[DD-PBE0 on HSE06 geometries] quartz (silica) (P3₂21, No. 154), defect pair of an Al-on-Si substitution and a Sn-on-Si substitution (AlSi–SnSi), charge +1, spin 1, about C1 symmetry, nucleus: Si with 4 O at 1.59 to 1.68 Å, 4.39 Å from the atom with the most spin (remark: HSE06, which gave the structure, may spread the hole too far; the isotropic part lacks core polarization): ²⁹Si isotropic hf coupling (A_xx + A_yy + A_zz)/3 = 15.1 MHz, axial component b of the ²⁹Si hyperfine tensor (A∥ = a + 2b) = -0.43 MHz
[PBEsol on HSE06 geometries] diamond cubic silicon, defect pair of the vacancy and a Li interstitial (Vac(Si)–Liᵢ), charge +1, spin 1, about C3v symmetry, nucleus: Si with 3 Si at 2.35 to 2.36 Å, 3.93 Å from the atom with the most spin (remark: rough, as it's sensitive to the k-mesh; the isotropic part lacks core polarization): ²⁹Si isotropic hf coupling (A_xx + A_yy + A_zz)/3 = -1.59 MHz, axial component b of the ²⁹Si hyperfine tensor (A∥ = a + 2b) = 1.74 MHz
[r2SCAN on HSE06 geometries] zinc-blende silicon carbide, defect pair of a B-on-C substitution and a H interstitial (B(C)–Hᵢ), 3C polytype, charge +1, spin 1/2, about C2v symmetry, nucleus: Si with 4 C at 1.88 to 1.90 Å, 4.78 Å from the atom with the most spin, mean of 2 alike (remark: probably depends on the cell's size; the isotropic part lacks core polarization): ²⁹Si isotropic hf coupling (A_xx + A_yy + A_zz)/3 = 3.50 MHz, axial component b of the ²⁹Si hyperfine tensor (A∥ = a + 2b) = -1.94 MHz
[hybrid DFT (HSE06)] beta-silicon nitride (P6₃/m, No. 176), Os-on-Si substitution (OsSi), charge -1, spin 1/2, about Cs symmetry, nucleus: Si with 4 N at 1.67 to 1.73 Å, 3.15 Å from the atom with the most spin (remark: the isotropic part lacks core polarization): ²⁹Si isotropic hf coupling (A_xx + A_yy + A_zz)/3 = -11.6 MHz, axial component b of the ²⁹Si hyperfine tensor (A∥ = a + 2b) = -1.40 MHz
[r2SCAN on HSE06 geometries] zinc-blende Si₀.₅Ge₀.₅ (F4̄3m, No. 216), Ni-on-Si substitution (NiSi), an ordered alloy, charge +1, spin 1/2, about C3v symmetry, nucleus: Si with 4 Ge at 2.40 to 2.41 Å, 3.91 Å from the atom with the most spin, mean of 3 alike (remark: sensitive to the k-mesh; rough, as it's sensitive to the k-mesh; the isotropic part lacks core polarization): ²⁹Si isotropic hf coupling (A_xx + A_yy + A_zz)/3 = -7.94 MHz, axial component b of the ²⁹Si hyperfine tensor (A∥ = a + 2b) = -1.86 MHz